| crystal | symmetry | system | method | result |
|---|---|---|---|---|
| TiTaC2 (110) surface | No. 123 | 6.6 Å thin film | PBEsol | workfunction 3.8 eV |
| Cu7AgO4 | No. 10 | neutral V_Cu (site 2 of 4), 24-atom simulation cell | PBEsol | mean outward relaxation of the nearest neighbours around the defect -0.135 Å; largest displacement magnitude among host-lattice atoms 0.161 Å |